KTl2ReF8 in P2/m by r2SCAN meta-GGA => formation energy -2.33 eV/atom
K2AlHF4 in P4/mmm by r2SCAN meta-GGA => calculated least direct gap 7.22 eV
Cs2Cu2NbTe4 in C222 by HSE06 hybrid DFT => sizes of the largest moments within atomic spheres (Nb) 0.66 μB
TlScCr2O8 in P-3m1 by r2SCAN meta-GGA => field gradient Vzz (Cr) -0.44 ×10²¹ V/m², field gradient's asymmetry (Cr) 0.00, quadrupole coupling size (Cr) 1.59 MHz, highest NQR line (Cr) 0.793 MHz